{"formula": "MgZn3Ge4Te12", "sg": "Pm", "xc": "PBEsol", "energy of formation [eV per atom]": -0.1}